Compound	Symmetry	Functional	Result
CsLiPuBr6 (cesium lithium plutonium bromide)	No. 163	r2SCAN+rVV10	m_e* (∥ ab) 17 m0
K2ZrTe3O12	No. 166	DFT (r2SCAN)	m_e* (∥ ab) 0.52 m0; electron effective mass along the c axis 0.46 m0